Computed values

Q: What does LDA give for 1T-hafnium disulfide [P-3m1]?
A: The volume is 20.5 Å³ per atom.

Q: What does PET-MAD-S 1.6 (machine-learned potential) give for Ti3C2 [P-3m1]?
A: The formation energy is -0.91 eV atom⁻¹.

Q: What does HSEsol give for Zr2Zn2GaSn [P-6m2] (on the lattice of Zr2Zn2GaAl)?
A: The D(E) averaged from about 0.2 eV below to about 0.2 eV above E_F is 0.212 states/eV per atom.

Q: What does r²SCAN give for Ga2CO [P-4m2]?
A: The hole conductivity effective mass (directional harmonic mean) is 0.524 m₀.

Q: What does rVV10 give for BiIn2SbTe6 [Pm] (+3% biaxial strain in the (001) plane, other dimensions held) (remark: doubtful: the gap is so narrow that the bands may be crossed or inverted)?
A: The computed E_g (direct) is 0.268 eV.

Q: What does r²SCAN give for LaYHgZn [F-43m]?
A: The volume is 26.4 Å³ per atom.

Q: What does MACE-MPA-0 (machine-learned potential) give for Zr4Cr [R-3m] (remark: without LO-TO splitting)?
A: The maximum zone-center phonon frequency (no LO-TO splitting) is 185 1/cm.

Q: What does HSE06 give for CrC2 [P6/mmm] (on the lattice of CrB2)?
A: The magnetic moment per atom is 0.90 Bohr magnetons per atom.